First-principles data

crystal; system; functional; remark; lowest-energy charge state with the Fermi level at the valence-band maximum of monoclinic HfO2 [e]; equilibrium charge state q for EF at the monoclinic HfO2 CBM [e]
Ta on Hf's site near the interface of monoclinic HfO2(001) on amorphous SiO2; in monoclinic HfO2, 1.0 Å from interface 2, at a 7-O coordinated site; HISS; "one site in one model; shallow levels aren't counted"; 1; -1